Calculated properties

- Pt2Al3 (space group P-3m1), W substituting for Pt, 1 in 18: PBEsol ΔE_sub 4.5 eV
- Ta3Mo2Rh (space group P4/mmm), W_Mo, site fraction 1/8: PBEsol ΔE_sub 0.2 eV
- Y5Ir2Ga (space group Fmmm), Hg substituting for Ga, 1 in 4: BEEF-vdW (remark: doubtful: it includes the strain energy of another functional's geometry) ΔE_sub 0.3 eV
- Sc2Hf2Co3 (space group R-3m), Zr substituting for Sc, 1 in 8: PBEsol ΔE_sub 0.2 eV
- Ta2RuCo5 (space group Cmmm), W_Ta, site fraction 1/8: LDA (remark: doubtful: it includes the strain energy of another functional's geometry) ΔE_sub 0.5 eV
- V3AsN (space group Cmcm), P_N, site fraction 1/6: HSE06 (remark: doubtful: the cell isn't fully relaxed) ΔE_sub 2.7 eV
- LaY2In9 (space group P4/mmm), Pb substituting for In (site 3 of 4), 1 in 18: optPBE-vdW (remark: doubtful: it includes the strain energy of another functional's geometry) ΔE_sub 0.2 eV
- chalcopyrite MgGeP2, Cd_Ge, site fraction 1/8: r2SCAN ΔE_sub 2.1 eV
- AlB2-type ScB2 (space group P6/mmm), Sb_Sc, site fraction 1/8: SCAN+rVV10 (remark: doubtful: it includes the strain energy of another functional's geometry) ΔE_sub 5.4 eV
- Sr2Pt4Ga3Bi (space group C222), Sn_Ga (4-fold site), site fraction 1/9: HSE06 ΔE_sub 0.1 eV
- LaRuSi2 (space group P21/m), Y_La, site fraction 1/8: r2SCAN+SOC (remark: doubtful: it includes the strain energy of another functional's geometry) ΔE_sub 0.0 eV
- MgB4 (space group Pnma), Y_Mg, site fraction 1/8: PET-OMAD-S (machine-learned potential) ΔE_sub -1.6 eV
- Sc2GeS (space group R-3m), N_S, site fraction 1/7: MACE-MPA-0 (machine-learned potential) ΔE_sub 1.2 eV
- SrRh2SiGe (space group Cmme), Al_Si, site fraction 1/6: r2SCAN ΔE_sub 0.3 eV
- AgCrTeF2 (space group P2/m), O substituting for F, 1 in 12: PBEsol ΔE_sub 1.0 eV
- Hf4GaSnN2 (space group P-6m2), Nb_Hf (site 2 of 2), site fraction 1/16: rev-vdW-DF2 (remark: doubtful: it includes the strain energy of another functional's geometry) ΔE_sub 1.0 eV
- Sr2Al3Sn (space group R-3m), Ca substituting for Sr, 1 in 8: r2SCAN+D3(BJ) (remark: doubtful: it includes the strain energy of another functional's geometry) ΔE_sub 0.0 eV
- Hf3Zn3N (space group Fd-3m), Ta_Hf, site fraction 1/12: vdW-DF2 (remark: doubtful: it includes the strain energy of another functional's geometry) ΔE_sub 0.7 eV
- Al2TeSe4 (space group I4/m), Cl_Se, site fraction 1/16: HSE06 (remark: doubtful: it includes the strain energy of another functional's geometry) ΔE_sub 0.1 eV
- Mg3IrO6 (space group R-3), Pt_Ir (site 2 of 2), site fraction 1/4: SCAN+rVV10 (remark: not the ground state; doubtful: it includes the strain energy of another functional's geometry) ΔE_sub 1.2 eV
- Nb5Si3 (space group Fmmm), Pt_Nb (11-fold site), site fraction 1/20: r2SCAN (remark: doubtful) ΔE_sub 1.3 eV
- Hf2AuN (space group P63/mmc), Ag_Au, site fraction 1/8: PBEsol ΔE_sub 0.9 eV
- Ba3Ta2O8 (space group R-3m), W substituting for Ta, 1 in 4: PBEsol ΔE_sub 3.6 eV
- stannite-type Cu2HgGeS4, Bi_S, site fraction 1/16: r2SCAN ΔE_sub 2.0 eV
- In4Al3As6Sb (space group Cm), Pb substituting for In (site 1 of 4), 1 in 12: PBEsol ΔE_sub 1.2 eV
- wurtzite-stannite MgCu2SiS4, Mo_Si, site fraction 1/4: vdW-DF-cx (remark: doubtful: it includes the strain energy of another functional's geometry) ΔE_sub 1.7 eV
- perovskite SrHfS3, Pb_Sr, site fraction 1/8: r2SCAN ΔE_sub 3.9 eV
- TiNi2Al (space group P63/mmc), Tl_Al, site fraction 1/8: LDA (remark: doubtful: it includes the strain energy of another functional's geometry) ΔE_sub 2.1 eV
- H8CdCuO4Cl4 (space group P-1), Br_Cl (2-fold site), site fraction 1/12: LDA (remark: doubtful: it includes the strain energy of another functional's geometry) ΔE_sub 0.6 eV
- ZrGeO4 (space group I41/a), Pd_Ge, site fraction 1/4: MS2 (remark: doubtful: it includes the strain energy of another functional's geometry) ΔE_sub 4.8 eV
- MgIn2GeN4 (space group I-42m), Sb_Mg, site fraction 1/4: r2SCAN ΔE_sub 5.3 eV
- Ag3SiTe4 (space group I-42m), As_Si, site fraction 1/5: PET-OMAD-S (machine-learned potential) ΔE_sub 0.6 eV